formula, case, method, remark, result
β-Si₃N₄(0001) surface terminated with 6.0 OH nm⁻² and 6.0 NH nm⁻², "3-hexyne adsorbed, in-plane cell area 1.50 nm²", transition-state theory on r2SCAN+rVV10, not checked against measurements; the slab has a lower form, Arrhenius activation energy of molecular desorption (250 °C) 0.54 eV; log10 of the prefactor of molecular desorption in s⁻¹ (250 °C) 16.9; log10 of the rate constant of molecular desorption in s⁻¹ (150 °C) 10.4; log10 of the rate constant of molecular desorption in s⁻¹ (250 °C) 11.7; log10 of the rate constant of molecular desorption in s⁻¹ (350 °C) 12.5; log10 of the rate constant of molecular desorption in s⁻¹ (450 °C) 13.1
low-density amorphous structure of InGaZnO₄ at 5.53 grams per cubic centimetre, "Ga atom (bonded to 4 O; 2.86 Å from the defect) at interstitial H (charge -1; as a hydroxyl; nearest metals Ga at 2.4 Å, In at 2.8 Å, In at 2.8 Å, Ga at 2.9 Å and Zn at 2.9 Å)", r2SCAN, "such values missed their lab check; a learned potential made the glass; it may ionize in a larger cell; metals trap two of the electrons, and in HSE06 such forms are almost never as stable as charge +1; includes a lasting rearrangement of the glass", quadrupole coupling C_Q of ⁷¹Ga -18.6 MHz; field-gradient asymmetry η 0.85
"In-Ga-Zn oxide (amorphous, 3:1:2 metal atomic ratio)", "O atom (bonded to 1 In, 2 Ga and 1 Zn; 2.94 Å from the defect) at an O vacancy holding one H (charge -1; as H on metal; the missing O was bonded to 2 In, 1 Ga and 1 Zn; nearest metals Ga at 1.9 Å, Zn at 1.9 Å, In at 2.1 Å, In at 2.3 Å and In at 3.7 Å)", r2SCAN, "such values missed their lab check; a learned potential made the glass; metals trap two of the electrons, and in HSE06 such forms are almost never as stable as charge +1; the sign means little, as η is near 1", quadrupole coupling C_Q of ¹⁷O -2.38 MHz; field-gradient asymmetry η 0.90
homogeneous gas-phase protolytic reaction between WF₆ and CH₃OH producing W(CH₃O)F₅ and HF, -, PBE0-D3(BJ)//ωB97X-D3(BJ), the same calculation in ωB97M-V missed its lab check on activation energies, "activation enthalpy at 298 K (from separated reactants, singlet path) 52.5 kJ/mol"
the gas-phase dissociation SnHF → SnH + F, -, ωB97M-V//ωB97X-D3(BJ), not checked against measurements, bond dissociation energy at 0 K 4.92 eV
clean Cu(111), "H2O adsorbed on a full inhibitor layer of HCOOH (bound by HCOOH → CHO2* + ½ H2; 6.7 per nm²), in-plane cell area 1.48 nm²", transition-state theory on optB88-vdW//r2SCAN+rVV10, r2SCAN+rVV10 missed its lab check on layers' densities and losses; includes a rearrangement of the surface, Arrhenius activation energy of molecular desorption (250 °C) 0.51 eV; log10 of the rate constant of molecular desorption in s⁻¹ (150 °C) 11.0; log10 of the rate constant of molecular desorption in s⁻¹ (250 °C) 12.2; log10 of the rate constant of molecular desorption in s⁻¹ (350 °C) 13.0
"In-Ga-Zn oxide (amorphous, 1:2:1 metal atomic ratio)", "O atom (bonded to 2 In, 1 Ga and 1 Zn; 3.83 Å from the defect) at an O vacancy holding one H (charge -1; as H on metal; the missing O was bonded to 2 In and 1 Ga; nearest metals Ga at 1.6 Å, In at 1.9 Å, In at 2.3 Å, In at 3.2 Å and Zn at 3.3 Å)", HSE06 on r2SCAN geometries, "such values missed their lab check; a learned potential made the glass; metals trap two of the electrons, and in HSE06 such forms are almost never as stable as charge +1", quadrupole coupling C_Q of ¹⁷O -3.78 MHz
decomposition of adsorbed CCCC to adsorbed CCC and adsorbed atomic carbon over the Si-terminated (011) surface of MnP-structured RhSi (lattice constants b < a < c), -, harmonic transition-state theory on RPBE//rev-vdW-DF2, -, "log10 of the forward rate constant in s⁻¹ (200 °C) -10.9; log10 of the forward rate constant in s⁻¹ (300 °C) -6.9; log10 of the forward rate constant in s⁻¹ (400 °C) -4.0; log10 of the backward rate constant in s⁻¹ (300 °C, per site at unit coverages) 5.6"